First-principles data

Calculations on francium gadolinium zinc selenide (FrGdZnSe3) (Cmcm) with r2SCAN+rVV10 yield a CBM effective mass of 1.60 m0.

With r2SCAN+rVV10, we obtain for BaErCuTe2Se (Cmcm) a CBM effective mass of 0.45 m0.

Calculations on AgCd2(BO3)2 (P-1) with r2SCAN yield a CBM effective mass of 8.80 m0.

Calculations on lithium palladium fluoride (Li2PdF6) (P42/mnm) with r2SCAN yield a CBM effective mass of 2.80 m0.

Calculations on tetrasulphur dinitride (P42nm) with r2SCAN+rVV10 yield a CBM effective mass of 1.60 m0.

Calculations on ordered TlYTe1.5S0.5 (P3m1) with r2SCAN+rVV10 yield a CBM effective mass of 0.65 m0.

With r2SCAN, we obtain for potassium zinc fluoride (K3ZnF5) (I4/mcm) a CBM effective mass of 0.63 m0.

Calculations on Sr5Al2Si2N8 (Pbcn) with r2SCAN yield a CBM effective mass of 1.50 m0.

Calculations on sodium rhodium neptunium sulfide (Na3Rh2NpS6) (C2/m) with r2SCAN yield a CBM effective mass of 1.30 m0.

Calculations on InNbOCl4 (C2) with r2SCAN+rVV10 yield a CBM effective mass of 1.30 m0.

With r2SCAN+rVV10, we obtain for Rb(NH3)2I (C2/c) a CBM effective mass of 0.40 m0.

With r2SCAN, we obtain for K3ScSb2O6 (P-3m1) a CBM effective mass of 0.81 m0.

With r2SCAN+rVV10, we obtain for Ba2Ca2SbAsO (I4mm) a CBM effective mass of 0.23 m0.

Calculations on francium tin sulfide (FrSnS3) (P-1) with r2SCAN+rVV10 yield a CBM effective mass of 0.92 m0.

Calculations on Cu2SiTe2Se (Cmc21) with r2SCAN yield a CBM effective mass of 0.50 m0.

Calculations on lead iron oxide (PbFeO4) (P2/c) with r2SCAN+U yield a CBM effective mass of 1.70 m0.

Calculations on PbHfGeO5 (C2/c) with r2SCAN yield a CBM effective mass of 1.20 m0.

Calculations on CsSeO2Cl (P21/m) with r2SCAN yield a CBM effective mass of 0.72 m0.

With r2SCAN, we obtain for BaSmCuO2(BO3) (P4bm) a CBM effective mass of 1.00 m0.

Calculations on MnGaIO6 (P-31c) with r2SCAN yield a CBM effective mass of 0.44 m0.

With r2SCAN+rVV10, we obtain for Sr2GeTe4 (P21/m) a CBM effective mass of 0.44 m0.

Calculations on RbMn(SeO4)2 (P-1) with r2SCAN yield a CBM effective mass of 25.00 m0.

Calculations on C14H9ClF2O2S (P-1) with r2SCAN+rVV10 yield a CBM effective mass of 5.60 m0.

With r2SCAN+U, we obtain for iron aluminum oxide (Fe3Al5O12) (C2/m) a CBM effective mass of 27.00 m0.

With r2SCAN, we obtain for Rb2HPO3 (Pnma) a CBM effective mass of 1.60 m0.

With r2SCAN+rVV10, we obtain for Na3Ce3PaS8 (R-3m) a CBM effective mass of 5.20 m0.

With r2SCAN+rVV10, we obtain for thallium yttrium neptunium sulfide (Tl3Y2NpS6) (C2/m) a CBM effective mass of 1.20 m0.

Calculations on Na3B3O4(OH)4 (Cc) with r2SCAN yield a CBM effective mass of 0.56 m0.

With r2SCAN+rVV10, we obtain for ordered In0.5Ga0.5Br (P21/m) a CBM effective mass of 0.26 m0.

Calculations on RbZnPS4 (P21/m) with r2SCAN+rVV10 yield a CBM effective mass of 1.20 m0.

Calculations on C11H17CdCl2N3 (P-1) with r2SCAN+rVV10 yield a CBM effective mass of 15.00 m0.

Calculations on NaNiAsO4 (R-3) with r2SCAN+U yield a CBM effective mass of 0.46 m0.